We ran r2SCAN+rVV10 on Mo(100) on top of MgF$_{2}$(110), lattice match 3 (remark: this method failed a lab check: work of separation) and found that its ideal work of separation is 0.913 J/m^2.
When lead zinc tin oxide (PbZn$_{8}$Sn$_{3}$O$_{16}$) (space group #3) is calculated with HSE06, the calculated E$_{g}$ (direct) is 2.77 eV and the calculated E$_{gap}$ with SO coupling is 2.78 eV.
We ran r2SCAN+rVV10 on RuO$_{2}$(100) on top of Ti$_{2}$InN(0001), lattice match 3 and found that its ideal work of separation is 5.71 J/m^2, its shortest film–substrate distance is 1.88 Å and its contact potential difference is 0.911 eV.
When RbYS$_{2}$(11$\bar{2}$0) covered by CdCl$_{2}$(0001) is calculated with r2SCAN+rVV10 with HSE06 band edges, the valence band offset E$_{v}$(CdCl$_{2}$) − E$_{v}$(RbYS$_{2}$) is -3.44 eV and the conduction band offset E$_{c}$(CdCl$_{2}$) − E$_{c}$(RbYS$_{2}$) is -1.80 eV.
We ran HSE06 with r2SCAN's spin-orbit shift on 1L-ZrNBr/1L-HgI$_{2}$ and found that its calculated E$_{g}$(HgI$_{2}$) is 2.56 eV and its calculated E$_{g}$(ZrNBr) is 2.58 eV.
When Fddd Ag2SeO4(011) on Cmc21 Sr2Nb2O7(010) is calculated with r2SCAN+rVV10 with HSE06 band edges, the valence band offset E$_{v}$(Ag$_{2}$SeO$_{4}$) − E$_{v}$(Sr$_{2}$Nb$_{2}$O$_{7}$) is 0.999 eV and the conduction band offset E$_{c}$(Ag$_{2}$SeO$_{4}$) − E$_{c}$(Sr$_{2}$Nb$_{2}$O$_{7}$) is -1.02 eV.
We ran PBEsol on intermetallic HfTa$_{3}$Ni$_{3}$Al$_{5}$ (space group #8) and found that its bulk modulus K is 178 GPa.
When Cd$_{2}$CaSr$_{2}$Sb$_{2}$F$_{4}$ (space group #139) is calculated with an estimate of the branch point (r2SCAN+rVV10), the charge neutrality level (CNL) measured from the top of the valence band is -0.89 eV.